First-principles data

When Cu3GaO6Y2 [C2/m] is calculated with MACE-MPA-0 (machine-learned potential) (remark: doubtful: the cell and its end members may not have kept one structure), the ΔH_mix relative to YCuO2 (R-3m) and GaCuO2 (R-3m) is 61.88 meV/atom. When CNNaO [R3m] (at 10 GPa) is calculated with HSE06@PBE, the calculated direct gap Eg,dir is 6.391 eV.